DFT results

the reactant complex of the gas-phase protolysis Ru(Me-amd)2(CO)2 + N2H4 → Ru(Me-amd)(NH2NH)(CO)2 + HMe-amd, singlet; HMe-amd: N,N'-dimethylacetamidine, Me-amd: N,N'-dimethylacetamidinate
functional: PBE0-D3(BJ)//ωB97X-D3(BJ)
remark: not checked against measurements
ΔH_298 with respect to the isolated reactants: -31.5 kJ mol⁻¹

monoclinic ZrO2 [P21/c], N on O's site next to N on O's site, charge -1, spin 1/2, on the O site with 4 Zr at a mean 2.21 Å and the O site with 4 Zr at a mean 2.21 Å, about Ci symmetry, nucleus: Zr with 6 O at 2.05 to 2.30 Å and 1 N at 2.18 Å, 2.18 Å from the atom with the most spin, mean of 2 alike
functional: PBEsol on HSE06 geometries
remark: this charge is never the stable one
quadrupolar coupling constant of ⁹¹Zr: -21.8 MHz
site spin magnetisation (Voronoi-cell integration): 0.012 electrons

NTi [Fm-3m, No. 225], unsupported Ø 0.63 nm nanowire with [111] axial orientation, made, modeled as a periodic Ti12N12 cell of 24 atoms
functional: PBEsol on rescaled r2SCAN geometries
DOS at EF: 0.410 states/(eV atom)

Si(001)–Si4O5N2 interface, O atom (bonded to 2 Si at 1.62 to 1.63 Å with an angle of 151°; 2.3 Å from the defect's centre; 0.3 Å into the amorphous Si4O5N2 from the interface) at interstitial H (charge +1; 1.3 Å into the Si from the interface) in a stack
functional: HSE06 hybrid DFT
remark: one small model of the interface
q_IAO(O) in the ground state: -0.89 e

initially clean GaAs(110) after adsorption of 1.5 H atoms per nm², 1.35 nm² surface cell
functional: RPBE//r2SCAN+rVV10
remark: r2SCAN+rVV10 missed its lab check on level shifts
change in vacuum level on surface modification, aligned to the potential in the slab interior: -0.02 eV

elementary step SiH2Cl2* → SiH2Cl* + Cl* on the Cl-precovered (9.2 per nm²) Si-terminated TaSi2(10-12) surface, surface cell area 1.53 nm²
functional: harmonic transition-state theory on r2SCAN+rVV10//rev-vdW-DF2
remark: the same calculation in rev-vdW-DF2 missed its lab check on clean surfaces' barriers; the surface itself rearranges; the layer rearranges into a higher form than its reference, and a lower one may exist; an adsorbed state may be short-lived; the layer has a lower arrangement that the search missed; counts from the reactant's rearranged layer; the top may be too high, as its layer is in a higher form than the reactant's; may include a further rebuilding of the surface; the layer is metastable; only an estimate, as no saddle converged
log10 of the reverse reaction rate per site in s⁻¹ at unit coverages and 300 °C: -0.8

gas-phase reaction TiF4 + CH3SH → Ti(CH3S)F3 + HF
functional: transition-state theory with Eckart tunneling on ωB97M-V//ωB97X-D3(BJ)
remark: this method missed its lab check on rates
log10 P_rxn (per collision, T = 100 °C, high-pressure limit): -15.4
log10 P_rxn (per collision, T = 200 °C, high-pressure limit): -13.1
log10 P_rxn (per collision, T = 300 °C, high-pressure limit): -11.6
log10 P_rxn (per collision, T = 400 °C, high-pressure limit): -10.5

uncoated RuO2(110) substrate, ordered monolayer of the thiol C8H18S (R-SH → RS* + H*, R = octyl, H* on a surface anion), 3.4 molecules per square nanometre, with 2 in the computational cell
functional: optB88-vdW on rev-vdW-DF2 geometries
remark: not checked against measurements; r2SCAN+rVV10's magnetism here may be an artefact; noisy by about 0.05 eV
Φ_bare: 5.76 eV

OH-terminated α-cristobalite SiO2(101), 4.9 single SiOH/nm², reaction O-Ni(iPr-amd)* + N2H4 → O-Ni(NHNH2)* + HiPr-amd (co-reactant's ligand exchange; following O-H* + Ni(iPr-amd)2 → O-Ni(iPr-amd)* + HiPr-amd; the grafted Ni is bonded to one O and one OH of the surface; iPr-amd = N,N'-diisopropylacetamidinato), 1.63 nm² surface cell
functional: r2SCAN+rVV10
remark: the reference surface isn't in its lowest form; the reference surface relaxed to a lower form; the surface rearranged as it relaxed
ΔE_ZPE of the intrinsic activation barrier (adsorbed state → TS): -0.14 eV
ΔZPE of the transition state relative to the separated reactants: -0.02 eV
zero-point energy correction to the adsorption energy before reaction: 0.12 eV
zero-point energy correction to the reaction energy from the separated reactants to the separated products: 0.04 eV

Rh(111) + 16.1 Br/nm² (adsorbed on the bare surface), 0.75 nm² surface cell
functional: r2SCAN+rVV10
remark: a rebuilt layer, which a real surface needn't reach; r2SCAN+rVV10's magnetism here may be an artefact
⟨q_Bader⟩, added Br, CN_Rh = 1: -0.24 e
average Br–Rh bond length of added Br bonded to 1 Rh: 2.426 Å

loss of one H atom from adsorbed HCOOH to the Mo(110) surface, leaving HCOO* and H*, at a CO precoverage of 7.1 per nm², surface cell area 1.12 nm²
functional: harmonic transition-state theory on rev-vdW-DF2
remark: this method missed its lab check on clean surfaces' barriers; the layer rearranges into a higher form than its reference, and a lower one may exist; any barrier to entering the layer is left out
log10 of the reactive sticking coefficient at 300 °C, neglecting site blocking by the layer: 0.0

non-crystalline GeS2, reaction Ge-S + HBr → Ge-Br + H-S of one molecule with one Ge-S bond, one 2.22 Å bond taken as typical, in a 106° Ge–S–Ge linkage with 4 S on the attacked Ge and 2 Ge on the leaving-group S, on reaching the transition state
functional: r2SCAN+rVV10
remark: a learned potential made the glass; the highest of 2 saddles
Bader effective charge of the Ge being attacked: 1.40 e
net atomic charge of the leaving S from Bader analysis: -0.37 e
Bader effective charge of the Br atom originating from the molecule: -0.63 e
Bader charge on the transferred H atom: 0.17 e

bare tetragonal SrTiO3(001), TiO2-ended, ordered monolayer of the carboxylic acid C13H26O2 (R-COOH → RCOO* + H*, R = dodecyl, H* on a surface anion), 4.95 molecules per square nanometre, with 3 in the computational cell
functional: r2SCAN+rVV10 on rev-vdW-DF2 geometries
remark: not checked against measurements
grafting energy per molecule from the vapour onto the ungrafted surface (favourable when negative): -2.90 eV

a-In–Ga–Zn–O with cation ratio In:Ga:Zn = 1:1:2, Zn atom (bonded to 4 O; 3.66 Å from the defect) at interstitial H (charge -1; as H on metal; nearest metals Zn at 1.6 Å, Ga at 1.7 Å, Ga at 3.5 Å, In at 3.5 Å and In at 3.6 Å)
functional: HSE06 on r2SCAN geometries
remark: such values missed their lab check; a learned potential made the glass; usually not the lowest form at this charge
⁶⁷Zn C_Q: 37.4 MHz

a single Pt adatom on Ti(0001) under 3% of biaxial compression
functional: DFT (PBEsol)
remark: the program warned about an electronic state; the clean slab's structure differs between functionals
shortest distance to an Ti atom at the transition state of the lowest-barrier hop: 2.39 Å
adatom height at the transition state of the easiest hop, relative to the clean surface's outermost atom: 1.42 Å
magnitude of the adatom's Hirshfeld spin moment at the transition state of the lowest-barrier hop: 0.00 Bohr magnetons

Sb2Te3 [R-3m], tetradymite structure, in tension along [2-1-10], other stresses relaxed
functional: r2SCAN+rVV10
remark: past the first instability in r2SCAN+rVV10
ε_trans (⊥ load, ⊥ [01-10]) at ε_axial = +27.5%: -15.1 %